First-principles data

rev-vdW-DF2 run on HgSnS2 (space group P-6m2) finished: density = 4.988 g/cm^3, mean NN distance = 2.572 angstrom, a-axis length = 4.128 angstrom, length of lattice vector c = 17.30 angstrom, mean bond length between the Hg site and its 3 nearest neighbours = 2.448 angstrom
PBEsol run on NiPd2Zn (space group P4/mmm) finished: density = 10.70 g/cm^3, mean NN distance = 2.571 angstrom, a-axis length = 4.249 angstrom, length of lattice vector c = 2.897 angstrom, mean bond length between the Pd site and its 12 nearest neighbours = 2.698 angstrom